Computed values

Calculations on NH3* → NH2* + H* on N-precovered, Si-terminated TaSi2(10-12) (7.9 N/nm²) (simulation cell of 1.53 nm² in the surface plane) with rev-vdW-DF2 (remark: the barrier may be too high, as the path starts above the reactants' lowest state; the surface itself rearranges; the layer rearranges into a higher form than its reference, and a lower one may exist; the search may have missed a lower arrangement of the layer; may include a further rebuilding of the surface) yield a N-H distance in the transition state (breaking bond) of 1.40 Å, a magnitude of the transition state's imaginary frequency (rigid slab) of 1204 cm-1, a net Bader charge on the adsorbate in the transition state of -0.44 e and a zero-point correction to the forward barrier of -0.16 eV.

With rev-vdW-DF2, we obtain for the reaction Hf(MeCp)2(NH2)* → Hf(MeCp)2(NH)* + H* on Hf/N-terminated HfN(100) a N-H distance in the transition state (breaking bond) of 1.47 Å, a magnitude of the transition state's imaginary frequency (rigid slab) of 1148 cm-1, a net Bader charge on the adsorbate in the transition state of -0.27 e and a zero-point correction to the forward barrier of -0.17 eV.

With rev-vdW-DF2, we obtain for N2H4(ads) → NH2NH(ads) + H(ads) on Rh(111) at a F precoverage of 11.9 nm⁻² (simulation cell of 1.01 nm² in the surface plane) (remark: a lower path, on which other bonds change too, may exist) a N-H distance in the transition state (breaking bond) of 1.66 Å, a magnitude of the transition state's imaginary frequency (rigid slab) of 1081 cm-1, a net Bader charge on the adsorbate in the transition state of 0.46 e and a zero-point correction to the forward barrier of -0.27 eV.

With rev-vdW-DF2, we obtain for CH3CH(CH3)NH(ads) → CH3CH(CH3)N(ads) + H(ads) on NiSi(010) (Ni/Si termination, b < a < c) a N-H distance in the transition state (breaking bond) of 1.54 Å, a magnitude of the transition state's imaginary frequency (rigid slab) of 1122 cm-1, a net Bader charge on the adsorbate in the transition state of -1.18 e and a zero-point correction to the forward barrier of -0.22 eV.

With rev-vdW-DF2, we obtain for the reaction NH3* → NH2* + H* on Mo(110) precovered with 2.3 (EtCp) per nm² (1.75 nm² cell) a N-H distance in the transition state (breaking bond) of 1.34 Å, a magnitude of the transition state's imaginary frequency (rigid slab) of 1282 cm-1, a net Bader charge on the adsorbate in the transition state of -0.31 e and a zero-point correction to the forward barrier of -0.19 eV.

Calculations on the formation of Hhfac* and NH2* from hfac* and NH3* on Ir(100) (Hhfac: hexafluoroacetylacetone (enol), hfac: hexafluoroacetylacetonate) with rev-vdW-DF2 yield a N-H distance in the transition state (breaking bond) of 2.31 Å, a O-H distance in the transition state (forming bond) of 0.99 Å, a magnitude of the transition state's imaginary frequency (rigid slab) of 214 cm-1, a net Bader charge on the adsorbate in the transition state of -0.92 e and a zero-point correction to the forward barrier of -0.05 eV.

With rev-vdW-DF2, we obtain for the reaction CH2NH* → CH2N* + H* on Si/Ti-terminated Ti5Si3(0001) (remark: the program warned about an electronic state) a N-H distance in the transition state (breaking bond) of 1.32 Å, a magnitude of the transition state's imaginary frequency (rigid slab) of 1125 cm-1, a net Bader charge on the adsorbate in the transition state of -1.18 e and a zero-point correction to the forward barrier of -0.18 eV.

With rev-vdW-DF2, we obtain for the reaction HiPr-amd* → iPr-amd* + H* on Al-terminated NiAl(100) (HiPr-amd: N,N'-diisopropylacetamidine, iPr-amd: N,N'-diisopropylacetamidinate) a N-H distance in the transition state (breaking bond) of 1.56 Å, a magnitude of the transition state's imaginary frequency (rigid slab) of 1327 cm-1, a net Bader charge on the adsorbate in the transition state of -2.44 e and a zero-point correction to the forward barrier of -0.27 eV.